amorphous SiO2 with 4.1 OH per nm², reaction OH* + ethanedithiol → C2H5S2* + H2O (ethanedithiol = 1,2-ethanedithiol), 1.45 nm² cell, gas at 10 Pa by transition-state theory on optB88-vdW//r2SCAN+rVV10 (remark: not checked against measurements; one patch of a glass that a learned potential made; the slab has a lower form) => Arrhenius activation energy of desorption of the gaseous product (250 °C) 0.59 eV, log10 of the rate constant of desorption of the gaseous product in s⁻¹ (250 °C) 10.5
hydroxylated hexagonal La2O3(0001), with 10.0 OH per nm², reaction O-H* + SiMe3(NMe2) → O-SiMe3* + HNMe2 (SiMe3(NMe2) = (dimethylamino)trimethylsilane), 1.20 nm² cell, gas at 10 Pa by transition-state theory on optB88-vdW//r2SCAN+rVV10 (remark: not checked against measurements; the slab has a lower form; the surface has many forms, and lower ones may exist) => Arrhenius activation energy of desorption of the gaseous product (250 °C) 0.62 eV, log10 of the rate constant of desorption of the gaseous product in s⁻¹ (250 °C) 10.3
a-Si₃N₄ slab terminated by NH₂ (4.3 nm⁻²) and NH (4.3 nm⁻²), reaction N-H* + MoCp2H2 → N-MoH2(C5H5)* + CpH (MoCp2H2 = bis(cyclopentadienyl)dihydridomolybdenum), 1.16 nm² slab cell, gas phase at 10 Pa by transition-state theory on r2SCAN+rVV10 (remark: not checked against measurements; its edge-sharing tetrahedra may be unusually reactive; one patch of a glass that a learned potential made; the slab has a lower form) => Arrhenius activation energy of desorption of the gaseous product (250 °C) 1.08 eV, log10 of the prefactor of desorption of the gaseous product in s⁻¹ (250 °C) 18.8, log10 of the rate constant of desorption of the gaseous product in s⁻¹ (250 °C) 8.4
hydroxylated monoclinic ZrO2(-111), with 4.5 bridging OH per nm², carrying the product of O-H* + Ru(tmm)(CO)3 → O-Ru(CO)3(tmm·H)*, reaction Ru(CO)3(tmm·H)* + H2 → Ru(CO)2(tmm·H)(H2)* + CO, 1.33 nm² slab cell, gas phase at 10 Pa by transition-state theory on HSE06-D3(BJ)//r2SCAN+rVV10 (remark: not checked against measurements) => Arrhenius activation energy of desorption of the gaseous product (250 °C) 0.34 eV, log10 of the rate constant of desorption of the gaseous product in s⁻¹ (250 °C) 12.0
amorphous Al2O3 with 7.2 OH per nm², reaction [C8H17S]* + MoO2Cl2 → Cl* + [C8H17S]MoO2Cl at a full inhibitor layer of 1-octanethiol (bound by OctSH + OH* → C8H17S* + H2O; 4.5 per nm²), 1.11 nm² cell, gas at 10 Pa by transition-state theory on r2SCAN+rVV10 (remark: not checked against measurements; one patch of a glass that a learned potential made; the slab has a lower form; with estimated vibrations) => Arrhenius activation energy of desorption of the gaseous product (400 °C) 1.05 eV, log10 of the prefactor of desorption of the gaseous product in s⁻¹ (400 °C) 19.5, log10 of the rate constant of desorption of the gaseous product in s⁻¹ (400 °C) 11.6
amorphous HfO₂ surface with an OH density of 6.7 nm⁻², reaction OH* + AcOH → OAc* + H2O (AcOH = acetic acid), 1.19 nm² slab cell, gas phase at 10 Pa by transition-state theory on optB88-vdW//r2SCAN+rVV10 (remark: not checked against measurements; one patch of a glass that a learned potential made; with estimated vibrations) => Arrhenius activation energy of desorption of the gaseous product (250 °C) 0.37 eV, log10 of the rate constant of desorption of the gaseous product in s⁻¹ (250 °C) 12.4
bare molybdenum(110), reaction C7H5O* + H2 → benzaldehyde + H* at a full inhibitor layer of benzaldehyde (bound by benzaldehyde → C7H5O* + ½ H2; 2.0 per nm²), 1.54 nm² slab cell, gas phase at 10 Pa by transition-state theory on rev-vdW-DF2//r2SCAN+rVV10 (remark: r2SCAN+rVV10 missed its lab check on layers' densities and losses) => Arrhenius activation energy of desorption of the gaseous product (250 °C) 3.64 eV, log10 of the rate constant of desorption of the gaseous product in s⁻¹ (250 °C) -15.3
amorphous TiO₂ surface with an OH density of 4.1 nm⁻², reaction O-H* + HfCp2Cl2 → O-Hf(C5H5)2Cl* + HCl (HfCp2Cl2 = dichlorobis(cyclopentadienyl)hafnium), 1.46 nm² slab cell, gas phase at 10 Pa by transition-state theory on rev-vdW-DF2//r2SCAN+rVV10 (remark: not checked against measurements; one patch of a glass that a learned potential made) => Arrhenius activation energy of desorption of the gaseous product (250 °C) 0.50 eV, log10 of the rate constant of desorption of the gaseous product in s⁻¹ (250 °C) 10.4
amorphous Ta₂O₅ surface with an OH density of 4.7 nm⁻², reaction O-H* + Ru(EtCp)2 → O-Ru(EtCp)* + EtCpH (Ru(EtCp)2 = bis(ethylcyclopentadienyl)ruthenium) at a full inhibitor layer of acetylacetone (enol) (bound by Hacac + OH* → C5H7O2* + H2O; 3.1 per nm²), less one molecule per cell,, 1.27 nm² slab cell, gas phase at 10 Pa by transition-state theory on r2SCAN+rVV10 (remark: not checked against measurements; one patch of a glass that a learned potential made; the slab has a lower form; with estimated vibrations) => Arrhenius activation energy of desorption of the gaseous product (250 °C) 1.38 eV, log10 of the prefactor of desorption of the gaseous product in s⁻¹ (250 °C) 19.6, log10 of the rate constant of desorption of the gaseous product in s⁻¹ (250 °C) 6.4